| crystal | system | functional | remark | initial-state O 1s core-level binding energy shift relative to the O average in the defect-free film [eV] | change in the atom's initial-state O 1s binding energy on introducing the defect [eV] |
|---|---|---|---|---|---|
| amorphous InGaZnO4 | O atom (bonded to 2 In and 1 Ga; 3.13 Å from the defect) at an O vacancy holding two H (charge +2; as one H on metal and a hydroxyl; the missing O was bonded to 2 Ga and 1 Zn; nearest metals Ga at 2.0 Å, Zn at 2.1 Å, Ga at 2.5 Å, Ga at 3.1 Å and In at 3.4 Å) | r2SCAN meta-GGA | not checked against measurements; a learned potential made the glass; without the cell's charged background, about 0.2 eV higher per unit of positive charge; with the core hole its sign may differ | 0.13 | 0.15 |